{"formula": "reaction Ir(C2H4)2Cp(g) + 49/4 O2(g) → Ir(s) + 9 CO2(g) + 13/2 H2O(g)", "xc": "rev-vdW-DF2", "remark": "this method missed its lab check, putting depositions too far uphill", "reaction energy from total electronic energies [eV]": -52.36, "ΔG_rxn (200 °C, each gas at 1 bar) [eV]": -53.23, "ΔG_rxn (300 °C, each gas at 1 bar) [eV]": -53.48, "ΔG_rxn (400 °C, each gas at 1 bar) [eV]": -53.74}
{"formula": "reaction Co(acac)3(g) + 13/2 SiH2Cl2(g) → CoSi2(s) + 9/2 SiCl2(g) + 9/2 C2H2(g) + 6 CO(g) + 21/2 H2(g) + 4 HCl(g)", "case": "acac: acetylacetonate", "xc": "rev-vdW-DF2", "remark": "this method missed its lab check, putting depositions too far uphill", "reaction energy from total electronic energies [eV]": 28.46, "ΔG_rxn (200 °C, each gas at 1 bar) [eV]": 10.77, "ΔG_rxn (300 °C, each gas at 1 bar) [eV]": 7.63, "ΔG_rxn (400 °C, each gas at 1 bar) [eV]": 4.47}
{"formula": "reaction Ru(PF3)5(g) + 15/2 N2H4(g) → Ru(s) + 15/2 N2(g) + 5 PH3(g) + 15 HF(g)", "xc": "optB88-vdW//rev-vdW-DF2", "remark": "this method missed its lab check, putting depositions too far uphill", "reaction energy from total electronic energies [eV]": 7.49, "ΔG_rxn (200 °C, each gas at 1 bar) [eV]": -8.47, "ΔG_rxn (300 °C, each gas at 1 bar) [eV]": -11.23, "ΔG_rxn (400 °C, each gas at 1 bar) [eV]": -14.02}
{"formula": "net process consuming one MoCl₅(g) and 5/4 Si₂H₆(g) and releasing 5/2 SiCl₂(g) and 15/4 H₂(g) per atom of solid Mo deposited", "xc": "optB88-vdW//rev-vdW-DF2", "remark": "this method missed its lab check, putting depositions too far uphill", "reaction energy from total electronic energies [eV]": 0.23, "ΔG_rxn (200 °C, each gas at 1 bar) [eV]": -2.42, "ΔG_rxn (300 °C, each gas at 1 bar) [eV]": -2.91, "ΔG_rxn (400 °C, each gas at 1 bar) [eV]": -3.41}
{"formula": "reaction TiCpCl3(g) + 3/2 [AlI3]2(g) + 9/2 H2(g) → TiAl(s) + AlCp(g) + AlCl3(g) + 9 HI(g)", "xc": "r²SCAN+rVV10//rev-vdW-DF2", "remark": "this method missed its lab check, putting depositions too far uphill", "reaction energy from total electronic energies [eV]": 12.35, "ΔG_rxn (200 °C, each gas at 1 bar) [eV]": 9.06, "ΔG_rxn (300 °C, each gas at 1 bar) [eV]": 8.46, "ΔG_rxn (400 °C, each gas at 1 bar) [eV]": 7.87}
{"formula": "reaction Ta(CH3O)5(g) + Si2H6(g) → TaSi2(s) + 5 CO(g) + 21/2 H2(g)", "xc": "optB88-vdW//rev-vdW-DF2", "remark": "this method missed its lab check, putting depositions too far uphill", "reaction energy from total electronic energies [eV]": 10.16, "ΔG_rxn (200 °C, each gas at 1 bar) [eV]": 0.16, "ΔG_rxn (300 °C, each gas at 1 bar) [eV]": -1.51, "ΔG_rxn (400 °C, each gas at 1 bar) [eV]": -3.19}
{"formula": "reaction TaF5(g) + 5/3 NH3(g) → TaN(s) + 1/3 N2(g) + 5 HF(g)", "xc": "RPBE//rev-vdW-DF2", "remark": "this method missed its lab check, putting depositions too far uphill", "reaction energy from total electronic energies [eV]": 4.63, "ΔG_rxn (200 °C, each gas at 1 bar) [eV]": 2.93, "ΔG_rxn (300 °C, each gas at 1 bar) [eV]": 2.61, "ΔG_rxn (400 °C, each gas at 1 bar) [eV]": 2.29}
{"formula": "reaction 3 Ni(CH2CHCH2)2(g) + H2(g) + SiH4(g) → Ni3Si(s) + 6 CH3CHCH2(g)", "xc": "optB88-vdW//rev-vdW-DF2", "remark": "this method missed its lab check, putting depositions too far uphill", "reaction energy from total electronic energies [eV]": -6.73, "ΔG_rxn (200 °C, each gas at 1 bar) [eV]": -7.47, "ΔG_rxn (300 °C, each gas at 1 bar) [eV]": -7.73, "ΔG_rxn (400 °C, each gas at 1 bar) [eV]": -7.98}
{"formula": "reaction IrF₆(gas) + 3/2 Al(CH₃)₃(gas) ⟶ IrAl(solid) + 1/2 AlF₃(gas) + 9/2 CH₃F(gas)", "xc": "optB88-vdW//rev-vdW-DF2", "remark": "this method missed its lab check, putting depositions too far uphill", "reaction energy from total electronic energies [eV]": -7.43, "ΔG_rxn (200 °C, each gas at 1 bar) [eV]": -8.57, "ΔG_rxn (300 °C, each gas at 1 bar) [eV]": -8.83, "ΔG_rxn (400 °C, each gas at 1 bar) [eV]": -9.07}
{"formula": "reaction AlI3(g) + 1/4 [CuCl]4(g) → Cu(s) + AlClI2(g) + 1/2 I2(g)", "xc": "rev-vdW-DF2", "remark": "this method missed its lab check, putting depositions too far uphill", "reaction energy from total electronic energies [eV]": -0.21, "ΔG_rxn (200 °C, each gas at 1 bar) [eV]": -0.33, "ΔG_rxn (300 °C, each gas at 1 bar) [eV]": -0.35, "ΔG_rxn (400 °C, each gas at 1 bar) [eV]": -0.38}
{"formula": "reaction 13/15 Al3Ta(s) + TaCl5(g) → 14/15 Ta2Al(s) + 5/6 [AlCl3]2(g)", "xc": "r²SCAN+rVV10//rev-vdW-DF2", "remark": "this method missed its lab check, putting depositions too far uphill", "reaction energy from total electronic energies [eV]": -1.80, "ΔG_rxn (200 °C, each gas at 1 bar) [eV]": -1.72, "ΔG_rxn (300 °C, each gas at 1 bar) [eV]": -1.70, "ΔG_rxn (400 °C, each gas at 1 bar) [eV]": -1.69}
{"formula": "the reaction Ni(dmap)2(g) + 2 SiH3N(CH3)2(g) → NiSi2(s) + CH3N(CH3)CH2C(CH3)O(g) + CH3CHCH2(g) + 3 CH3NCH2(g) + 4 H2(g) + H2O(g)", "case": "dmap: 1-dimethylamino-2-propoxide", "xc": "RPBE//rev-vdW-DF2", "remark": "this method missed its lab check, putting depositions too far uphill", "reaction energy from total electronic energies [eV]": 1.57, "ΔG_rxn (200 °C, each gas at 1 bar) [eV]": -4.32, "ΔG_rxn (300 °C, each gas at 1 bar) [eV]": -5.39, "ΔG_rxn (400 °C, each gas at 1 bar) [eV]": -6.46}
{"formula": "reaction RhH(PF3)4(g) + 2 Al(CH3)2Cl(g) → RhAl(s) + Al(CH3)Cl2(g) + 4 PF3(g) + 2 CH3(g) + CH4(g)", "xc": "rev-vdW-DF2", "remark": "this method missed its lab check, putting depositions too far uphill", "reaction energy from total electronic energies [eV]": 2.85, "ΔG_rxn (200 °C, each gas at 1 bar) [eV]": -0.81, "ΔG_rxn (300 °C, each gas at 1 bar) [eV]": -1.49, "ΔG_rxn (400 °C, each gas at 1 bar) [eV]": -2.16}
{"formula": "reaction 10/3 RhAl(s) + [RhCl(CO)2]2(g) → 4/3 Al2O3(s) + 16/3 Rh(s) + 4 C(s) + 1/3 [AlCl3]2(g)", "xc": "rev-vdW-DF2", "remark": "this method missed its lab check, putting depositions too far uphill", "reaction energy from total electronic energies [eV]": -10.86, "ΔG_rxn (200 °C, each gas at 1 bar) [eV]": -9.31, "ΔG_rxn (300 °C, each gas at 1 bar) [eV]": -9.00, "ΔG_rxn (400 °C, each gas at 1 bar) [eV]": -8.68}
{"formula": "reaction 11 AlH3(N(CH3)3)(g) + RuF5(g) → RuAl6(s) + 5 AlF(g) + 11 N(CH3)3(g) + 33/2 H2(g)", "xc": "r²SCAN+rVV10//rev-vdW-DF2", "remark": "this method missed its lab check, putting depositions too far uphill", "reaction energy from total electronic energies [eV]": -3.79, "ΔG_rxn (200 °C, each gas at 1 bar) [eV]": -16.84, "ΔG_rxn (300 °C, each gas at 1 bar) [eV]": -19.36, "ΔG_rxn (400 °C, each gas at 1 bar) [eV]": -21.91}
{"formula": "reaction 38/3 CuAl2(s) + Cu(P(CH3)3)Cp(g) → 8/3 Al4C3(s) + 41/3 CuAl(s) + AlP(s) + 7 H2(g)", "xc": "optB88-vdW//rev-vdW-DF2", "remark": "this method missed its lab check, putting depositions too far uphill", "reaction energy from total electronic energies [eV]": -6.18, "ΔG_rxn (200 °C, each gas at 1 bar) [eV]": -9.93, "ΔG_rxn (300 °C, each gas at 1 bar) [eV]": -10.39, "ΔG_rxn (400 °C, each gas at 1 bar) [eV]": -10.86}
{"formula": "deposition of solid Rh from gaseous RhF₆ and HCOOH by RhF₆ + 3 HCOOH → Rh + 3 CO₂ + 6 HF, with all other species gaseous", "xc": "r²SCAN+rVV10//rev-vdW-DF2", "remark": "this method missed its lab check, putting depositions too far uphill", "reaction energy from total electronic energies [eV]": -7.09, "ΔG_rxn (200 °C, each gas at 1 bar) [eV]": -10.43, "ΔG_rxn (300 °C, each gas at 1 bar) [eV]": -11.08, "ΔG_rxn (400 °C, each gas at 1 bar) [eV]": -11.74}
{"formula": "reaction 2 Co(EtCp)2(g) + 9 Al(CH3)3(g) + 47/2 H2(g) → Co2Al9(s) + 14 C2H4(g) + 27 CH4(g)", "xc": "rev-vdW-DF2", "remark": "this method missed its lab check, putting depositions too far uphill", "reaction energy from total electronic energies [eV]": -17.88, "ΔG_rxn (200 °C, each gas at 1 bar) [eV]": -17.80, "ΔG_rxn (300 °C, each gas at 1 bar) [eV]": -18.47, "ΔG_rxn (400 °C, each gas at 1 bar) [eV]": -19.00}
{"formula": "reaction 6 Al(CH3CH(CH2)CH3)3(g) + 1/2 [ScI3]2(g) → Al3Sc(s) + 3 Al(CH3CH(CH2)CH3)2I(g) + 12 CH3C(CH2)CH3(g) + 6 H2(g)", "xc": "rev-vdW-DF2", "remark": "this method missed its lab check, putting depositions too far uphill", "reaction energy from total electronic energies [eV]": 8.05, "ΔG_rxn (200 °C, each gas at 1 bar) [eV]": -3.92, "ΔG_rxn (300 °C, each gas at 1 bar) [eV]": -6.05, "ΔG_rxn (400 °C, each gas at 1 bar) [eV]": -8.19}
{"formula": "reaction 9 Cu(dmap)2(g) + 22 Al(CH3)3(g) → Cu9Al4(s) + 18 Al(dmap)(CH3)2(g) + 30 CH3(g)", "case": "dmap: 1-dimethylamino-2-propoxide", "xc": "optB88-vdW//rev-vdW-DF2", "remark": "this method missed its lab check, putting depositions too far uphill", "reaction energy from total electronic energies [eV]": 7.30, "ΔG_rxn (200 °C, each gas at 1 bar) [eV]": -3.50, "ΔG_rxn (300 °C, each gas at 1 bar) [eV]": -5.36, "ΔG_rxn (400 °C, each gas at 1 bar) [eV]": -7.19}
{"formula": "reaction AlH3(N(CH3)3)(g) → AlN(s) + 3 CH4(g)", "xc": "RPBE//rev-vdW-DF2", "remark": "this method missed its lab check, putting depositions too far uphill", "reaction energy from total electronic energies [eV]": -4.98, "ΔG_rxn (200 °C, each gas at 1 bar) [eV]": -6.09, "ΔG_rxn (300 °C, each gas at 1 bar) [eV]": -6.32, "ΔG_rxn (400 °C, each gas at 1 bar) [eV]": -6.55}
{"formula": "the reaction 2/11 Ir(s) + Zn(C2H5)2(g) → 1/11 Ir2Zn11(s) + 3/2 C(s) + 5/2 CH4(g)", "xc": "r²SCAN+rVV10//rev-vdW-DF2", "remark": "this method missed its lab check, putting depositions too far uphill", "reaction energy from total electronic energies [eV]": -2.74, "ΔG_rxn (200 °C, each gas at 1 bar) [eV]": -3.51, "ΔG_rxn (300 °C, each gas at 1 bar) [eV]": -3.65, "ΔG_rxn (400 °C, each gas at 1 bar) [eV]": -3.79}
{"formula": "reaction 2 MoOCl4(g) + 14/3 SiH3Cl(g) → MoSi2(s) + MoO2Cl2(g) + 8/3 SiCl4(g) + 7 H2(g)", "xc": "rev-vdW-DF2", "remark": "this method missed its lab check, putting depositions too far uphill", "reaction energy from total electronic energies [eV]": -5.61, "ΔG_rxn (200 °C, each gas at 1 bar) [eV]": -7.44, "ΔG_rxn (300 °C, each gas at 1 bar) [eV]": -7.76, "ΔG_rxn (400 °C, each gas at 1 bar) [eV]": -8.10}
{"formula": "reaction 2 Ni(CH2CHCH2)Cp(g) + SiHCl3(g) + 3 H2(g) → Ni2Si(s) + 2 CpH(g) + 2 CH3CHCH2(g) + 3 HCl(g)", "xc": "optB88-vdW//rev-vdW-DF2", "remark": "this method missed its lab check, putting depositions too far uphill", "reaction energy from total electronic energies [eV]": -1.14, "ΔG_rxn (200 °C, each gas at 1 bar) [eV]": -1.90, "ΔG_rxn (300 °C, each gas at 1 bar) [eV]": -2.12, "ΔG_rxn (400 °C, each gas at 1 bar) [eV]": -2.33}